Calculated properties

Al2AsSb (space group P-4m2), ε_[110] = +1%, uniaxial by HSE -> calculated smallest direct gap 1.401 eV
cubic SrF2 (space group Fm-3m) by GGA-PBE -> lowest optical phonon at the zone centre (negative if imaginary) 195.3 cm⁻¹, mean electronic relative permittivity 2.215, long-wavelength refractive index (mean over directions) 1.488, birefringence (extraordinary less ordinary index) 0.000; vs lab value: electronic permittivity = 2.08 (square of refractive index, labelled sodium D line), refractive index = 1.442 (C1, at 589 nm)